r2SCAN gives a vacancy on the Ca sublattice ($\mathrm{V_{Ca}}$) in Al$_4$Ca (I4/mmm) a relaxation volume (125-site supercell) of -2.7 Å³.